Calculations on a (010) film of AcLaS₄ (≈8-Å-thick layer with the outermost Ac substituted by Sc, indices in the ordered crystal's lattice basis) with PBEsol yield an electron affinity χ of 3.71 eV.

Calculations on a neutral H interstitial in NbCo4Au (space group F-43m) (24-atom cell, from the pure elements) with PBEsol yield a defect formation energy of 0.23 eV.

Calculations on monoclinic Cu₈Al₃(100) surface (space group C2/m) (8.0 Å slab) with PET-OMat-S (machine-learned potential) yield a surface energy γ of 1.68 J/m2.

With r²SCAN+SOC, we obtain for a neutral In vacancy in Ti5In (space group P-62m) (36-atom cell, In-rich) (remark: doubtful: it includes the strain energy of another functional's geometry) a defect formation energy of 3.47 eV.

With rev-vdW-DF2, we obtain for monoclinic W₃S₅Te (space group Cm) (remark: doubtful) an effective mass of electrons of 0.53 m0.

Calculations on a neutral zirconium-site vacancy in rhombohedral ZrSHCl (space group R3m) (28-atom supercell, referenced to the pure elements) with r²SCAN+D3(BJ) yield a defect formation energy of 6.58 eV.

With rVV10+SOC, we obtain for orthorhombic UReB₄(010) surface (space group Cmmm) (9.3 Å slab) (remark: doubtful: it includes the strain energy of another functional's geometry) a surface energy γ of 2.93 J/m2.

Calculations on a sheet of As₂O₃ with HSE06 yield a computed largest E_g near the Fermi energy of 5.087 eV and a computed HOMO-LUMO gap of 5.087 eV.

With r2SCAN, we obtain for cubic PtCuAl(110) surface (space group F-43m) (4.1 Å slab) a vacuum work function of 4.62 eV.

With r2SCAN, we obtain for the (110) surface of Hf2ZrO (space group Pnna) (9.4 Å film) a density of electronic states g(E) within roughly 0.2 eV on either side of the Fermi level of 0.777 states/eV per atom.

Calculations on a neutral H interstitial in Zr2NbSi2 (space group P4/mbm) (30-atom cell) with r2SCAN yield a density of electronic states g(E) within roughly 0.4 eV on either side of the Fermi level of 0.398 states/eV per atom.

With HSE06, we obtain for the (11-20) surface of Ga5NP3As (space group R3m) (3.8 Å film) a computed energy band gap of 2.96 eV.

With HISS+SOC, we obtain for sodium incorporated on the lithium sublattice (site 2 of 2) in monoclinic Li₂LaYTe₄ (space group P2/m) (site fraction 1/8) a computed largest E_g near the Fermi energy of 1.653 eV and a computed HOMO-LUMO gap of 1.653 eV.

Calculations on TaW7 (space group R-3m) with HSE06 yield a density of electronic states g(E) within roughly 0.4 eV on either side of the Fermi level of 0.284 states/eV per atom.

With optPBE-vdW, we obtain for lutetium incorporated on the molybdenum sublattice in wolframite-type NiMoO₄ (space group P2/c) (site fraction 1/8) (remark: not the ground state) a net spin magnetization integrated over the cell of 13 Bohr magnetons and a maximum site-projected spin moment of 1.456 Bohr magnetons.

With HSE06, we obtain for sulfur incorporated on the oxygen sublattice (site 4 of 4) in orthorhombic CsBiNb₂O₇ (space group Pmc2₁) (7.14% S doping) a computed largest E_g near the Fermi energy of 2.462 eV and a computed HOMO-LUMO gap of 2.462 eV.

With PBEsol, we obtain for HfW2RuO8 (space group Cmm2) a Debye characteristic temperature from elastic data of 498.1 K.

Calculations on tetragonal Ga₂GeS (space group I-42d) with PBE0 yield a computed largest E_g near the Fermi energy of 2.114 eV and a computed HOMO-LUMO gap of 2.114 eV.

With PBEsol, we obtain for zirconium incorporated on the iridium sublattice in B2 IrAl (site fraction 1/16) a density of electronic states g(E) within roughly 0.4 eV on either side of the Fermi level of 0.443 states/eV per atom.

With HSE06, we obtain for the (11-20) surface of Mg3La2Zn3 (space group R3m) (5.0 Å film) (remark: doubtful: it includes the strain energy of another functional's geometry) a surface energy γ of 0.92 J/m2.

Calculations on the (100) surface of NbWMo2 (space group Immm) (7.9 Å film) with PET-OMAD-S (machine-learned potential) yield a surface energy γ of 3.58 J/m2.

Calculations on LiYbCu2P2 (space group P-3m1) with HSE06 yield a computed energy band gap of 0.00 eV.

With PBEsol+D3(BJ), we obtain for Br substituting for Te (site 3 of 3) in MgZn2Te3 (space group Cc) (1 in 18) (remark: doubtful: it includes the strain energy of another functional's geometry) a ΔE_sub of 0.71 eV.

With PET-OMAD-S (machine-learned potential), we obtain for monoclinic Si₅Ge₃C₂ (space group Cm) a bulk modulus of 108 GPa.

Calculations on CaSn3Se4 (space group Pm-3m) with r2SCAN yield a heat of formation of -0.89 eV atom⁻¹.

Calculations on orthorhombic La₂AlSi(010) surface (space group Amm2) (11.2 Å slab) with LDA yield a density of electronic states g(E) within roughly 0.2 eV on either side of the Fermi level of 1.016 states/eV per atom.

With PBEsol, we obtain for a neutral tellurium-site vacancy in orthorhombic Pb₂SeTe (space group Pmm2) (32-atom supercell, referenced to the pure elements) a defect formation energy of 1.85 eV.

Calculations on a sheet of tetragonal CoTe (space group P4/nmm) (4L) with PBEsol+DMFT yield a maximum PM-phase persistent d-shell moment of 0.253 Bohr magnetons, a highest instantaneous on-site magnetic moment of the d electrons of 1.455 Bohr magnetons and a quasiparticle mass enhancement factor m*/m_b of 1.399.

Calculations on MgZn2-type CaCd₂ with PBEsol yield a mean atomic volume of 24.1 Å^3/atom.

Calculations on a neutral tellurium-site vacancy (site 2 of 8) in trigonal WMo₂VTe₈ (space group P3m1) (36-atom supercell, referenced to the pure elements) with rVV10 yield a defect formation energy of 1.93 eV.

Calculations on monoclinic Ta₃ReS₆Se₂ (space group Cm) with r²SCAN+D3(BJ) yield a density of electronic states g(E) within roughly 0.4 eV on either side of the Fermi level of 0.339 states/eV per atom.

Calculations on cubic Ba₂IrO₆(111) surface (space group Fm-3m) (14.0 Å slab) with r2SCAN yield a density of electronic states g(E) within roughly 0.2 eV on either side of the Fermi level of 0.700 states/eV per atom.